Compound, Symmetry, System, Functional, Remark, Result
ordered zinc-blende Si0.5Ge0.5, -, "interstitial oxygen (O_i) diffusion, q = 0", RPA+ on r²SCAN's orbitals, "The final single points moved r2SCAN's barrier by -0.16 eV, so it depends on the k-points, or on which electronic state a run finds; r2SCAN's own value at that k-point differs by 0.38 eV from that with the cell's usual sampling, so the defect's levels disperse or its state differs", migration barrier (in all three dimensions) 2.23 eV
AlVO4, P-1, "Cl on O's site, site 2i at 0.48 0.38 0.29", r²SCAN with HSE06 band edges, further charges may be stable, zero phonon line (hole capture at charge 0) 3.05 eV; relaxation energy (hole capture at charge 0) 1.01 eV; mean phonon energy (hole capture at charge 0) 81 meV; lower bound on the Huang Rhys factor (hole capture at charge 0) 12.4; classical barrier to nonradiative capture (hole capture at charge 0) 1.03 eV; emission peak if radiative (hole capture at charge 0) 2.04 eV
AgInTeS, "Cc, #9", "silver on the indium site (AgIn), at the allowed chemical potentials that minimize its formation energy", r²SCAN+rVV10 with HSE06 band edges, further charges may be stable, formation energy with Fermi level in mid gap 1.12 eV
(101)-oriented BaZnAsF surface, "P4/nmm, #129", "As-terminated, with ZnF beneath, from the bulk band edges", r2SCAN, -, ionization energy 4.2 eV
ZnO, -, sulfur–sodium defect pair (SO–NaZn), HSE06, a level of Na_Zn may be missing, binding energy (positive if they attract) (Fermi level at mid-gap) -0.17 eV; binding energy (positive if they attract) (Fermi level at the conduction band's bottom) -0.17 eV; binding energy (positive if they attract) (between neutral defects) 0.51 eV
(001)-oriented CoAsS surface, "Pca2_1, #29", "As-terminated, with Co beneath, from the bulk band edges", HSE06, -, ionization energy 6.4 eV
TiCuGe, Pnma, "(001) surface, ending in half a plane of Cu over Cu", r2SCAN, -, work function 4.3 eV
GaSb, -, "interstitial argon (Ar_i) diffusion, q = 0", RPA+ on r²SCAN's orbitals, -, migration barrier (in all three dimensions) 1.26 eV
zinc-blende ZnS, -, "interstitial chlorine (Cl_i) diffusion, q = +1", r2SCAN, this method missed its lab check, migration barrier (in all three dimensions) 0.72 eV
C7H14ClN10NdO6, "P-1, #2", electron trapped by its own lattice distortion, r²SCAN+rVV10, -, trapping energy 1.44 eV; level below conduction band 3.13 eV; distortion energy 1.69 eV
hexagonal Ga2S3, -, "nickel on the gallium site (NiGa), 6a site at x = 0.02, y = 0.36, z = 0.66, growth conditions giving the lowest defect formation energy", r²SCAN with HSE06 band edges, -, formation energy with Fermi level in mid gap 0.56 eV
GeSiS3, "P2_1/c, #14", "germanium on the silicon site (GeSi), at the allowed chemical potentials that minimize its formation energy", r²SCAN+rVV10 with HSE06 band edges, -, formation energy with Fermi level in mid gap 0.03 eV
AlN, -, "interstitial chlorine (Cl_i) diffusion, q = +1", RPA+ on r²SCAN's orbitals, this method missed its lab check, migration barrier (in all three dimensions) 1.56 eV
(10-11)-oriented Ba2LaFe3O9 surface, "P-3m1, #164", "terminated by half a plane of FeO2, with BaO beneath, from the bulk band edges", r2SCAN, -, electron affinity 4.1 eV
La2O3, -, "neutral O vacancy (on the site with bonds of La 2.37, La 2.37, La 2.37, La 2.45 Å), hexagonal, charge 0", RPA+ on HSE06's orbitals, this method missed its lab check, formation energy (against half a free O2 molecule) 6.90 eV
(101)-oriented ordered AlSb0.5As0.5 surface, "I-42d, #122", "terminated by half a plane of Sb, with Al beneath, from the bulk band edges", HSE06, -, ionization energy 5.2 eV